gaseous CrOBr3 (name: tribromooxochromium) was studied in ωB97X-D3(BJ), where its largest Br-Cr-O angle equals 114 degrees.